Simulation summary

| Compound | Space group | Theory | Average volume per atom [Å^3/atom] |
|---|---|---|---|
| VMoC₂ | #194 | DFT (r2SCAN) | 10 |